Q: What does DFT (r2SCAN) give for LuGd2Si2H4 in Cmmm, no. 65?
A: The bulk elastic modulus is 87 GPa.

Task: estimate the DFT (r2SCAN) result for Rb2Ca2O3(O2)5 in Pm.
Answer: average volume per atom 14.9 A^3/atom